Simulation summary

In experiments on BiNi2BP2O10 (phase not stated), the density is 5.37 g/cm³ (single crystal, calculated from X-ray cell). r2SCAN+U gives BiNi2BP2O10 in P21/m a G-modulus of 65.2 GPa, a Young's modulus of elasticity of 166 GPa, a Poisson's ratio of 0.27, a density of 5.39 g/cc, a bulk modulus of 121 GPa and an A^U of 0.54.
r2SCAN predicts that Sr3Pd2Si4 in C2/m has a G-modulus of 39.5 GPa, a Young's modulus of elasticity of 99.8 GPa, a Poisson's ratio of 0.26, a density of 4.64 g/cc, a bulk modulus of 68.2 GPa and an A^U of 0.39.
r2SCAN predicts that CdAl4As4Se in R3m has a G-modulus of 36.9 GPa, a Young's modulus of elasticity of 94.1 GPa, a Poisson's ratio of 0.28, a density of 4.17 g/cc, a bulk modulus of 70.5 GPa and an A^U of 0.62.
Experiment gives Y (hcp, P63/mmc) a Young's modulus of 63.6 GPa and a density of 4.457 g/cm³ (298 K). Experiment gives Y (hexagonal, P63/mmc) a shear modulus of 25.6 GPa and a bulk modulus of 41.2 GPa. Experiment gives Y (α, P63/mmc) a Poisson's ratio of 0.243. r2SCAN gives double hexagonal close-packed yttrium a G-modulus of 24.3 GPa, a Young's modulus of elasticity of 60.3 GPa, a Poisson's ratio of 0.24, a density of 4.39 g/cc, a bulk modulus of 38.9 GPa and an A^U of 0.12.
r2SCAN gives Cr2RhN in P-6m2 a G-modulus of 126 GPa, a Young's modulus of elasticity of 314 GPa, a Poisson's ratio of 0.25, a density of 8.20 g/cc, a bulk modulus of 206 GPa and an A^U of 0.16.
r2SCAN+U gives MgFe(SeO4)2 in I-4m2 a G-modulus of 33.8 GPa, a Young's modulus of elasticity of 90.6 GPa, a Poisson's ratio of 0.34, a density of 4.34 g/cc, a bulk modulus of 85.1 GPa and an A^U of 1.3.
r2SCAN predicts that Ca3Y5S8 in R-3m has a G-modulus of 54.5 GPa, a Young's modulus of elasticity of 134 GPa, a Poisson's ratio of 0.23, a density of 3.94 g/cc, a bulk modulus of 83.9 GPa and an A^U of 0.91.
r2SCAN+U predicts that SrNi2F6 in P-31m has a G-modulus of 28.8 GPa, a Young's modulus of elasticity of 77.1 GPa, a Poisson's ratio of 0.34, a density of 4.24 g/cc, a bulk modulus of 77.9 GPa and an A^U of 1.1.
r2SCAN predicts that SrPt3As in P4mm has a G-modulus of 44.6 GPa, a Young's modulus of elasticity of 120 GPa, a Poisson's ratio of 0.35, a density of 12.8 g/cc, a bulk modulus of 127 GPa and an A^U of 0.35.
r2SCAN+rVV10 gives Sn2TeS6 in P-31m a G-modulus of 19.0 GPa, a Young's modulus of elasticity of 47.8 GPa, a Poisson's ratio of 0.26, a density of 4.32 g/cc, a bulk modulus of 24.2 GPa and an A^U of 4.6.
r2SCAN gives LiHgPO4 in P-421m a G-modulus of 29.6 GPa, a Young's modulus of elasticity of 79.7 GPa, a Poisson's ratio of 0.35, a density of 5.86 g/cc, a bulk modulus of 78.9 GPa and an A^U of 1.4.
r2SCAN predicts that Ba2AuSn2 in C2/m has a G-modulus of 18.3 GPa, a Young's modulus of elasticity of 46.9 GPa, a Poisson's ratio of 0.28, a density of 6.76 g/cc, a bulk modulus of 34.6 GPa and an A^U of 0.57.
r2SCAN gives Ca4Pd4Si3 in C2/c a G-modulus of 36.9 GPa, a Young's modulus of elasticity of 95.8 GPa, a Poisson's ratio of 0.30, a density of 5.09 g/cc, a bulk modulus of 78.1 GPa and an A^U of 0.39.
r2SCAN predicts that CrNi5P in P4/mmm has a G-modulus of 82.8 GPa, a Young's modulus of elasticity of 218 GPa, a Poisson's ratio of 0.32, a density of 7.89 g/cc, a bulk modulus of 199 GPa and an A^U of 0.40.
r2SCAN predicts that LaIrPtAl2 in P4/nmm has a G-modulus of 43.1 GPa, a Young's modulus of elasticity of 117 GPa, a Poisson's ratio of 0.35, a density of 10.1 g/cc, a bulk modulus of 132 GPa and an A^U of 0.02.
r2SCAN gives Ba2GaRuO6 in Fm-3m a G-modulus of 91.8 GPa, a Young's modulus of elasticity of 233 GPa, a Poisson's ratio of 0.27, a density of 7.07 g/cc, a bulk modulus of 168 GPa and an A^U of 0.41.
r2SCAN gives Zr2Ag3 in P4/nmm a G-modulus of 46.3 GPa, a Young's modulus of elasticity of 123 GPa, a Poisson's ratio of 0.33, a density of 8.69 g/cc, a bulk modulus of 119 GPa and an A^U of 1.9.
r2SCAN+rVV10 gives Mg2Sn2AsP3 in C2 a G-modulus of 27.8 GPa, a Young's modulus of elasticity of 72.5 GPa, a Poisson's ratio of 0.30, a density of 3.71 g/cc, a bulk modulus of 61.8 GPa and an A^U of 0.81.
r2SCAN predicts that CrPt6Cu in P4/mmm has a G-modulus of 86.5 GPa, a Young's modulus of elasticity of 232 GPa, a Poisson's ratio of 0.34, a density of 18.3 g/cc, a bulk modulus of 240 GPa and an A^U of 0.30.
r2SCAN predicts that CaLa2Rh4As3 in P-4m2 has a G-modulus of 38.4 GPa, a Young's modulus of elasticity of 103 GPa, a Poisson's ratio of 0.34, a density of 8.08 g/cc, a bulk modulus of 106 GPa and an A^U of 1.3.
r2SCAN predicts that Li3Nd3W2O12 in Ia-3d has a G-modulus of 74.1 GPa, a Young's modulus of elasticity of 188 GPa, a Poisson's ratio of 0.27, a density of 6.91 g/cc, a bulk modulus of 135 GPa and an A^U of 0.01.
r2SCAN gives MgZr3PdPt2In2 in Amm2 a G-modulus of 52.2 GPa, a Young's modulus of elasticity of 139 GPa, a Poisson's ratio of 0.33, a density of 9.80 g/cc, a bulk modulus of 134 GPa and an A^U of 1.1.
Experiment gives Zr2Al3 (Fdd2) a density of 4.7 g/cm³ (X-ray density). r2SCAN predicts that Zr2Al3 in P4/m has a G-modulus of 76.1 GPa, a Young's modulus of elasticity of 185 GPa, a Poisson's ratio of 0.21, a density of 4.71 g/cc, a bulk modulus of 107 GPa and an A^U of 0.39.
When K4P4O12(H2O)2 (amorphous) is measured, the density is 2.264 g/cm³ (287.65 K, printed as specific gravity). r2SCAN predicts that K4P4O12·2H2O in P-1 has a G-modulus of 10.5 GPa, a Young's modulus of elasticity of 27.7 GPa, a Poisson's ratio of 0.33, a density of 2.30 g/cc, a bulk modulus of 26.0 GPa and an A^U of 0.45.